NbPt<sub>5</sub>Si<sub>2</sub> [No. 124], (101) surface plane; r²SCAN+rVV10; surface formation energy: 1.69 J/m²
NiN2 [Pnnm]; r²SCAN (remark: the magnetic order is undecided); maximum magnetic moment on an individual atom: 0.38 μ_B; net magnetization: 0.08 T; magnitude of the spin polarisation P at the Fermi energy: 16 %; ferromagnetic stabilization energy relative to the lowest competing magnetic order: 0.9 meV per magnetic atom
Ir<sub>6</sub>BeZnGa<sub>4</sub> [No. 99]; r²SCAN; formation enthalpy: -0.47 eV/atom
K<sub>3</sub>Sc<sub>3</sub>Po<sub>2</sub>Se<sub>4</sub> [No. 12]; r²SCAN; formation enthalpy: -1.63 eV/atom
Sc<sub>6</sub>Ti<sub>3</sub>C<sub>7</sub> [No. 162], dilute O dopant; r²SCAN; enthalpy of solution of O substituting for C: -7.11 eV; heat of solution of oxygen on the carbon sublattice at the solubility limit: -0.26 eV; relaxation volume of O on the C site: -2.9 Å3
SnGe<sub>2</sub> [No. 164], (10-14) surface plane; r²SCAN; WF: 4.56 eV
LiBeGaAs<sub>2</sub> [No. 115]; r²SCAN; modulus of rigidity: 51 GPa; E-modulus: 124 GPa
AuAl [No. 62], face: (0 1 1), rich: Au; r²SCAN; (011) surface energy for the lowest-energy termination under the most Au-rich conditions: 0.96 J/m²; (011) work function (most stable termination, Au-rich limit): 4.35 eV
LiIrGa<sub>2</sub> [No. 225]; r²SCAN; modulus of rigidity: 42.6 GPa; E-modulus: 116 GPa
CoCu<sub>3</sub>Be<sub>8</sub> [No. 160], (01-18) surface plane; r²SCAN; surface formation energy: 2.43 J/m²
V<sub>3</sub>GaC<sub>2</sub> [No. 194], (20-21) surface plane; r²SCAN; surface formation energy: 2.17 J/m²
AgHgVO4 [C2/c]; r²SCAN; density ρ: 6.90 g cm⁻³; energy relative to the most stable decomposition products: -10 meV per atom; atomization energy per atom: 4.22 eV/atom
CaYAlGeO<sub>6</sub> [No. 7]; HSE; electronic dielectric constant: 3.69; lowest optical phonon frequency ω<sub>opt</sub>(Γ): 137 cm⁻¹; highest Γ-point phonon frequency including LO–TO splitting: 784 cm⁻¹
K<sub>2</sub>Ba<sub>5</sub>F<sub>12</sub> [No. 166]; r²SCAN+rVV10; volume: 20.1 Å^3/atom
SrLaZnTaO<sub>6</sub> [No. 4], (011) surface plane; r²SCAN (remark: may be polar); surface formation energy: 1.67 J/m²
Sc<sub>2</sub>NiGe<sub>6</sub> [No. 64]; r²SCAN; formation enthalpy: -0.48 eV/atom